Computed values

Within rev-vdW-DF2, the dissociation of CH3NCH2* into CH3NCH* and H* on the Si-terminated HfSi(210) surface (lattice parameters b < c < a) is found to have a C-H distance in the transition state (breaking bond) of 1.64 Å, a magnitude of the transition state's imaginary frequency (rigid slab) of 948 cm-1, a net Bader charge on the adsorbate in the transition state of -1.45 e and a zero-point correction to the forward barrier of -0.14 eV.
A C atom (bonded to H, 2 C and Mg; one of 4 alike) of intact adsorbed MgCp2 on bare, unpassivated (10-10) AlN (coverage 1.08 × 10¹⁴ cm⁻²) was studied in PBEsol ΔSCF on r2SCAN+rVV10 geometries (remark: its lab check passed, but had no case like this; partly dissociated, with a bond stretched by over 18%), where its core-level C 1s binding energy (from the vacuum level of the adsorbate-free surface, calibrated to one measured line) equals 289.89 eV.
Within HSE06 on r2SCAN geometries, an O atom (bonded to 4 Zn; 3.77 Å from the defect) at interstitial H (charge +1; as a hydroxyl; nearest metals Zn at 2.3 Å, Zn at 2.4 Å, Zn at 2.4 Å, Zn at 2.5 Å and Zn at 2.9 Å) in a-In-Zn-O (cation ratio In:Zn = 1:5) (remark: such values missed their lab check; a learned potential made the glass; includes a lasting rearrangement of the glass) is found to have a quadrupole coupling C_Q of ¹⁷O of 3.37 MHz.
Tantalum replacing molybdenum at the 71-degree mixed (1/2)⟨111⟩ dislocation in Mo [Im-3m, no. 229] (dislocation with b = 1/2⟨111⟩ lying along ⟨111⟩ in the (110) slip plane, defect–image distance 8.1 Å along the line) was studied in DFT-PBEsol, where its distance from Ta to its nearest atom (in the bulk) equals 2.73 Å and its Löwdin charge of Ta (in the bulk) equals 0.04 e.
Within HSE06+D3(BJ)//r2SCAN+rVV10, a 6-atom Pd cluster on Si(111), with one CH3 on each top Si atom (lowest form found, unreacted with the surface) (remark: the same calculation in r2SCAN+rVV10 missed its lab check; may include a change of the surface itself; an atom lies within the surface; includes the cost of raising sunken adatoms to the surface; rests on an intact structure that is metastable against reacting with the surface) is found to have a binding energy per atom against isolated adatoms (positive if bound) of -1.19 eV.
the aqueous conversion of [TiO(H3SiO4)2(H2O)3] (distorted octahedral, singlet, ligand bound by 2 O, protonated at O ×6) to [Ti(H3SiO4)2(OH)2(H2O)] (trigonal bipyramidal, singlet, ligand bound by 2 O, protonated at O ×6) (balanced by liquid water; ligand, in any protonation state: silicate) was studied in LC-ωPBE-D3(BJ)/SMD//B3LYP-D4 with no outer waters (remark: not checked against measurements), where its standard Gibbs energy change at 25 °C equals -13.1 kJ/mol.
Within DFT-HSE06, scandium incorporated on the silicon sublattice in beta-N4Si3 (total spin moment of 1 μB in the 0 charge state and 0 μB in the -1 charge state) (remark: from an extrapolated curve; such values missed their lab check) is found to have a relaxation energy (charge 0, from the geometry of charge -1) of 0.65 eV and a Huang Rhys factor (charge 0, from the geometry of charge -1) of 9.3.
Within ωB97M-V//ωB97X-D3(BJ), electron-impact ion-pair formation from gas-phase CBr2I2 giving CBr2I⁺ and I⁻ (remark: not checked against measurements) is found to have a thermochemical threshold energy at 0 K of 6.34 eV.
the gas-phase ion-pair formation e⁻ + Ta(NtBu)F2 → Ta(NtBu)F⁺ + F⁻ + e⁻ was studied in PBE0-D3(BJ)//ωB97X-D3(BJ) (remark: not checked against measurements), where its thermochemical threshold energy at 0 K equals 10.32 eV.
Boron in an interstitial position in Al2Cu [I4/mcm, no. 140] (B incorporated from B2H6 with loss of H2, at its preferred site coordinated to 5 Al and 2 Cu) was studied in RPBE on rescaled r2SCAN geometries (remark: not checked against measurements), where its solution energy (without zero-point energy) equals 1.13 eV and its solution energy (with zero-point energy from r2SCAN) equals 0.80 eV.
An O atom (bonded to 1 In, 1 Ga and 1 Zn; 2.78 Å from the defect) at an O vacancy holding one H (charge +1; as H on metal; the missing O was bonded to 1 Ga and 2 Zn; nearest metals Ga at 1.6 Å, Zn at 2.0 Å, Zn at 2.1 Å, Zn at 3.4 Å and Ga at 3.6 Å) in low-density amorphous structure of InGaZnO4 at 5.24 grams per cubic centimetre was studied in HSE06 on r2SCAN geometries (remark: such values missed their lab check; a learned potential made the glass), where its quadrupole coupling C_Q of ¹⁷O equals 5.47 MHz.
Lanthanum incorporated on the aluminum sublattice in alpha-Al2O3 [R-3c, no. 167] (charge +1, spin 1/2, about C1 symmetry, nucleus: Al with 6 O at 1.84 to 1.98 Å, 1.88 Å from the atom with the most spin) was studied in DD-PBE0 on HSE06 geometries, where its quadrupole coupling eQVzz/h of ²⁷Al equals 1.43 MHz and its net spin on the atom (in its Voronoi cell) equals -0.005 electrons.